| crystal | symmetry | case | expt. | method | formation energy from the elements [eV per atom] |
|---|---|---|---|---|---|
| Zn4Se3Te | Pmm2 | - | - | DFT-LDA | -0.60 |
| 10H-zinc sulfide | - | initial symmetry P63mc | ZnS (sphalerite, F-43m): formation enthalpy = -205.98 kJ/mol (298.15 K) | SevenNet-l3i5 (machine-learned potential) | -0.82 |
| CuGaO2 | P3m1 | - | - | r²SCAN+D4 | -1.19 |
| Sr3GeSe4 | Pm-3m | - | - | PET-MAD-S 1.6 (machine-learned potential) | -1.79 |
| hafnium nitride | F-43m | - | HfN (B1, Fm-3m): formation enthalpy = -88.2 kcal/mol (298 K) | SevenNet-0 (machine-learned potential) | -1.52 |
| zinc tin nitride | P3m1 | - | - | DFT-LDA | -0.26 |
| SnReS4 | Imma | - | - | MACE-MPA-0 (machine-learned potential) | -0.31 |
| CSi11 | C2 | - | - | DFT (PBE) | 0.08 |